Computed values

Si(OSiH3)2(OH)-OH + NH4⁺/F⁻ (aqueous Si–O cleavage, SiO2 cluster model) (3 further explicit waters, etchant at 1 mol/L, its parts already together, associative path) was studied in ωB97M-V/SMD//B3LYP-D4 (remark: this method missed its lab check), where its ΔE_elec of the reactant complex vs. separated reactants equals -54.8 kJ/mol, its TS1 electronic energy relative to the free reactants (Si-F bond forms) equals -41.8 kJ/mol, its electronic energy of the first intermediate (adduct) relative to the separated reactants equals -55.7 kJ/mol, its ΔE_elec of transition state TS2 (2-fold H transfer) vs. separated reactants equals 1.2 kJ/mol, its INT2 (adduct) electronic energy relative to infinitely separated reactants equals -14.6 kJ/mol and its IM3 adduct electronic energy (vs. free reactants) equals -13.8 kJ/mol.

Within ωB97M-V/SMD//B3LYP-D4, the aqueous Sn(OH)3-OSn(OH)3 + H3PO4 reaction (Sn–O cleavage, SnO2 cluster model) (2 further explicit waters, etchant at 1 mol/L, a path on which the metal first binds the new group) (remark: this method missed its lab check; includes the metal's uptake of water; the metal may hold too few waters; forms with a further bridge, which can be much lower, were left out) is found to have a ΔE_elec of the reactant complex vs. separated reactants of -140.4 kJ/mol, an electronic energy ΔE of transition state 1 (hydrogen transfer and Sn–O bond formation) referenced to the free reactants of -122.8 kJ/mol, an electronic energy change from the separated reactants to the first intermediate (metal bearing a new group other than water, bond still intact) of -171.2 kJ/mol, an electronic energy, with respect to the isolated reactants, of the second intermediate with the bond unbroken and a new group other than H2O bound to the metal centre of -196.1 kJ/mol and a ΔE_elec of the product complex vs. separated reactants of -146.5 kJ/mol.

Within ωB97M-V/SMD//B3LYP-D4, the aqueous SiF3-CH2SiH3 + NH2O⁻ reaction (Si-C bond broken, SiC or SiCO cluster model) (3 further explicit waters, etchant at 1 mol/L, associative path) (remark: this method missed its lab check) is found to have a ΔE_elec of the reactant complex vs. separated reactants of -21.5 kJ/mol, an electronic energy of the first intermediate (adduct) relative to the separated reactants of -119.9 kJ/mol, a TS2 electronic energy referenced to the free reactants (Si-O bond-forming step) of -87.9 kJ/mol, an INT2 (adduct) electronic energy relative to infinitely separated reactants of -99.4 kJ/mol, an E_rel of TS3 (3 H transfers, electronic energy, zero at isolated reactants) of -46.1 kJ/mol and an IM3 adduct electronic energy (vs. free reactants) of -96.0 kJ/mol.

the aqueous cleavage of the Ti-N bond of Ti(NH2)3-NHTi(NH2)3 (a cluster model of a nitrogen-rich nitride of Ti) by H3PO4 (3 further explicit waters, etchant at 1 mol/L, a path on which the metal first binds the new group) was studied in ωB97M-V/SMD//B3LYP-D4 (remark: this method missed its lab check; includes the metal's uptake of water; the metal may hold too few waters; forms with a further bridge, which can be much lower, were left out), where its ΔE_elec of the reactant complex vs. separated reactants equals -586.4 kJ/mol, its TS1 electronic energy relative to the free reactants (Ti-O bond forms) equals -576.9 kJ/mol, its ΔE_elec (separated reactants → INT, bond intact, new metal-bound group other than H2O) equals -642.9 kJ/mol and its electronic energy of the second transition state relative to the separated reactants (Ti-O forms and Ti-N breaks) equals -581.3 kJ/mol.

aqueous-phase B–O bond scission by H2O in the B(OH)2–OSi(OH)3 cluster model of borosilicate glass (1 further explicit water, in pure water, associative path) was studied in ωB97M-V/SMD//B3LYP-D4 (remark: this method missed its lab check), where its ΔE_elec of the reactant complex vs. separated reactants equals -37.9 kJ/mol, its TS1 electronic energy relative to the free reactants (B-O bond forms) equals -10.8 kJ/mol, its ΔE_elec of the intermediate (adduct) vs. separated reactants equals -14.6 kJ/mol, its ΔE‡_elec (separated reactants → TS2, B–O bond rupture, 2 × H transfer) equals 36.9 kJ/mol and its ΔE_elec of the product complex vs. separated reactants equals -37.3 kJ/mol.

the aqueous Si(OH)3-OSi(OSiH3)3 + H3PO4 reaction (Si–O cleavage, SiO2 cluster model) (3 further explicit waters, etchant at 1 mol/L, associative path) was studied in ωB97M-V/SMD//B3LYP-D4 (remark: this method missed its lab check), where its ΔE_elec of the reactant complex vs. separated reactants equals -62.4 kJ/mol, its TS1 electronic energy relative to the free reactants (Si-O bond forms) equals -28.3 kJ/mol, its electronic energy of the first intermediate (adduct) relative to the separated reactants equals -29.3 kJ/mol, its second-step (H transfer) transition-state electronic energy relative to the reactants at infinite separation equals -14.4 kJ/mol, its INT2 (adduct) electronic energy relative to infinitely separated reactants equals -21.2 kJ/mol and its electronic energy ΔE of the third TS (rupture of the Si–O bond) measured from the isolated reactants equals -12.3 kJ/mol.

the aqueous cleavage of the Si-O bond of SiF3-OSiH3 (a cluster model of SiO2) by OH⁻ (no further explicit waters, etchant at 1 mol/L, associative path) was studied in ωB97M-V/SMD//B3LYP-D4 (remark: this method missed its lab check; with so few waters the separated reactants lie too high, so the etchant seems too reactive), where its ΔE_elec of the reactant complex vs. separated reactants equals -8.3 kJ/mol, its ΔE_elec of the intermediate (adduct) vs. separated reactants equals -182.0 kJ/mol, its electronic energy of TS2 (Si-O bond cleavage and H transfer) relative to the separated reactants equals -81.5 kJ/mol and its ΔE_elec of the product complex vs. separated reactants equals -127.7 kJ/mol.

the aqueous oxidation of the Si-Si bond of Si(OH)3-SiH2PH2 (a cluster model of phosphorus-doped silicon) by HO2⁻ (3 further explicit waters, etchant at 1 mol/L, multistep oxidation) was studied in ωB97M-V/SMD//B3LYP-D4 (remark: this method missed its lab check), where its ΔE_elec of the reactant complex vs. separated reactants equals -85.0 kJ/mol, its TS1 electronic energy relative to the free reactants (Si-O bond forms) equals -49.7 kJ/mol, its ΔE_elec of the intermediate (adduct) vs. separated reactants equals -74.7 kJ/mol, its ΔEel of the second saddle point vs. separated reactants, Si-O forms, Si-Si breaks, O-O breaks and H transfer equals -39.5 kJ/mol and its ΔE_elec of the product complex vs. separated reactants equals -633.8 kJ/mol.